Within r2SCAN meta-GGA, raspite-type lead tungstate is found to have a strongest IR peak position of 567 cm^-1, an IR intensity of the most intense mode of 1151 km/mol, a ΣI_IR of 6104 km/mol and a maximum polar-mode LO frequency ωLO of 902 cm^-1.